Computed values

wurtzite AlN with 16.7% Ca and 16.7% Ti on the cation sublattice, (0001) epitaxial film, +2% biaxial strain, alloy modeled by one Al$_{32}$Ca$_8$Ti$_8$N$_{48}$ SQS / HSE06 on r2SCAN+rVV10 geometries (remark: this method missed its lab check) / calculated band gap (counting any defect levels) 2.5 eV
O interstitial in an amorphous In-Ga mixed oxide (In:Ga = 2:1 by moles of metal), at the position where it settles into a peroxide moiety at charge 0, one O bridging In atoms at 2.10 and 2.12 Å, the other bridging In atoms at 2.27 and 2.33 Å / HSE06 (remark: a learned potential made the glass; not checked against measurements, and a related check on crystals missed; a single hole may be bound too weakly; one site in one model) / effective correlation energy U -0.94 eV
α-AlF$_3$(01-12), five-coordinated site, reaction Al* + F* + Hacnac(g) → Al(acnac)* + HF(g) (acnac = 4-iminopent-2-en-2-olate) at a top Al atom (originally bonded to 5 F), surface area of 1.92 nm² per cell / ωB97M-V//r2SCAN+rVV10 (remark: not checked against measurements) / reaction energy of the ligand's uptake -1.13 eV
isolated slab with 8 metal-atom layers built from bulk ferroelectric Pca21 ZrO$_2$ in the (101) orientation, P along c, adsorption of 2 OH⁻ on the P+ surface and 2 H⁺ on the P− surface per 37 Å² / LDA on r2SCAN+rVV10 geometries (remark: not checked against measurements; it may have no barrier to the lower form; sensitive to the arrangement of H; only metastable) / vacuum level at the polarization's positive face minus that at its negative face 0.10 eV
zirconium nitride (ZrN) (Fm-3m), free-standing (100) nanofilm (thickness 0.23 nm), 1 monolayer, 300 K, transport along [001] / PBEsol on rescaled r2SCAN geometries (remark: not checked against measurements; a slightly lower magnetic state may exist) / ballistic conductance per width 4.53 G₀/nm / ballistic conductance per cross-sectional area 1.54 ×10¹⁵ S/m² / ratio to the bulk's ballistic conductance per area 1.46 / ratio to the bulk's conductivity (at the same constant relaxation time) 0.772
intermediate in the gas-phase ligand-exchange reaction In(CH$_3$)$_3$ + Al(C$_2$H$_5$)$_3$ → In(C$_2$H$_5$)(CH$_3$)$_2$ + Al(C$_2$H$_5$)$_2$(CH$_3$), singlet, both breaking and forming bonds present / r2SCAN-D4//ωB97X-D3(BJ) (remark: not checked against measurements) / enthalpy at 298 K relative to the separated reactants -69.1 kJ/mol
Si(OH)(CH$_3$)$_2$(OSiH$_3$) + HF reaction yielding SiF(OH)(CH$_3$)$_2$ + SiH$_3$(OH) in water, undissociated species, c = 1 mol/L, pure H2O as implicit solvent only / ωB97M-V/C-PCM//B3LYP-D4 (remark: checked against only a few measurements) / Gibbs energy of reaction at 25 °C -32.7 kJ/mol
dissociation of adsorbed SiFI into adsorbed SiI and F on Ni/Si-terminated NiSi(010) (b < a < c setting) / rev-vdW-DF2 (remark: a much lower path may exist) / F-Si distance in the transition state (breaking bond) 2.32 Å / magnitude of the transition state's imaginary frequency (rigid slab) 51 cm-1 / net Bader charge on the adsorbate in the transition state -0.55 e / zero-point correction to the forward barrier -0.03 eV